Within r2SCAN+rVV10, Si3 Y4 (space group I$\bar{4}$3d) is found to have a shear modulus of 49 GPa and a Young's modulus of 120 GPa.